First-principles data

* Ta$_{2}$RuAu intermetallic (P4/nmm): DFT (PBEsol) density 16.66 g/cm³, energy above competing phases 43 meV/atom, states at Fermi level 0.60 per eV per atom
* Rh$_{5}$Cd$_{2}$SiB$_{2}$ (P4/mbm): DFT (LDA) density 10.57 g/cm³, energy above competing phases 2 meV/atom, states at Fermi level 0.24 per eV per atom
* copper vanadium sulfide (CuV$_{4}$S$_{8}$) (F-43m): DFT (r2SCAN) density 3.84 g/cm³, energy above competing phases 6 meV/atom, cohesive energy 4.58 eV/atom, states at Fermi level 0.67 per eV per atom
* SrLaFeMoO$_{6}$ (P2$_{1}$/c): DFT (r2SCAN) density 6.33 g/cm³, cohesive energy 6.01 eV/atom, states at Fermi level 0.265 per eV per atom
* barium calcium chloride (BaCa$_{2}$Cl$_{6}$) (P-31m): DFT (r2SCAN) density 2.50 g/cm³, energy above competing phases 27 meV/atom, cohesive energy 4.34 eV/atom
* FeCoGa$_{6}$ intermetallic (Cmmm): DFT (r2SCAN) density 7.15 g/cm³, energy above competing phases -4 meV/atom, cohesive energy 3.45 eV/atom, states at Fermi level 0.10 per eV per atom
* KCu3Cr6O12 (P-62m): DFT (r2SCAN) density 4.50 g/cm³, energy above competing phases 41 meV/atom, cohesive energy 5.04 eV/atom, states at Fermi level 0.54 per eV per atom
* Pd9Pt2Ge2Te4 (Fmm2): OFR2 density 10.66 g/cm³, states at Fermi level 0.58 per eV per atom
* iodargyrite (silver monoiodide): r2SCAN+rVV10 density 5.63 g/cm³, energy above competing phases 22 meV/atom, cohesive energy 2.56 eV/atom [expt.: density = 5.67 g/cm³ (β, wurtzite); AgI (phase not stated): cohesive energy = 109 kcal/mol (four-coordinate structure)]
* GdAgHg$_{2}$Cd$_{12}$S$_{16}$ (I-42m): r2SCAN+rVV10 density 5.18 g/cm³, energy above competing phases 56 meV/atom, cohesive energy 3.06 eV/atom
* Fe$_{2}$IrAl$_{2}$ intermetallic (I4/mmm): DFT (r2SCAN) density 9.29 g/cm³, energy above competing phases 22 meV/atom, cohesive energy 5.27 eV/atom, states at Fermi level 0.50 per eV per atom
* Ba3IrO6 (P21/c): DFT (r2SCAN) density 7.20 g/cm³, energy above competing phases -35 meV/atom, cohesive energy 5.28 eV/atom
* molybdenum diphosphide (MoP$_{2}$) (Pm): DFT (PBEsol) density 5.47 g/cm³, energy above competing phases 199 meV/atom, states at Fermi level 0.24 per eV per atom
* TbNi₂Sb₂ (P4/nmm): DFT (r2SCAN) density 9.01 g/cm³, energy above competing phases 89 meV/atom, states at Fermi level 0.39 per eV per atom
* CsCa$_{8}$Ga$_{8}$GeTa$_{3}$Si$_{6}$O$_{42}$ (P1): r2SCANh density 4.71 g/cm³, energy above competing phases 36 meV/atom
* antiperovskite Ca$_{3}$SnO (Pm-3m): DFT (r2SCAN) density 3.79 g/cm³, cohesive energy 4.28 eV/atom